1. Ga2SSe3Zn (P1), neutral Ga interstitial (Ga(i)), 35-atom supercell: DFT-r2SCAN calculated widest gap near the Fermi level 1.733 eV, calculated gap between filled and empty levels 0.000 eV
2. CrGeO4(1 1 0) surface (I41md), film 8.8 angstroms in thickness: N12 (remark: doubtful: it includes the strain energy of another functional's geometry) surface energy 1.0 J/m2
3. Ag2AlBr6Cl2Ga (P1): DFT-PBEsol formation energy -0.9 eV/atom
4. AuPdTi6 (Pm-3), Zn on the Pd site (Zn(Pd)), on 1 of 4 sublattice sites: PET-OMat-S (machine-learned potential) substitution energy 0.9 eV